crystal  case  theory  remark  absolute IR intensity A per cell (E ∥ surface, both directions summed) [km/mol]
OH-terminated α-cristobalite SiO2(101) with 4.9 single Si-OH groups per nm²  band of the Si-O stretch of OH bonded to Si (mixed with the bend of OH bonded to Si; motion of the slab's own bonds; one mode per cell) at the reacting site before the step Hf-O-H* + Zr(NMe2)4 → Hf-O-Zr(NMe2)3* + HNMe2 (earlier: HfCl4 binds at O-H and loses Cl as HCl, then H2O replaces the grafted group's Cl with OH, releasing HCl (three times)), A_cell = 1.6 nm²  DFT (PBEsol)  not checked against measurements; rough, from few k-points  68